compound & space group & case & theory & result \\
\hline
HfMoTi2S8 & P3m1 & - & HSE06 & calculated electronic band gap 0.00 eV \\
Pb$_{6}$SSe$_{5}$ & C2/m & -0.5% (100) biaxial strain & GFN1-xTB (tight binding) & lowest ω$_{opt}$(Γ) (< 0 if imaginary) -62.21 cm⁻¹ \\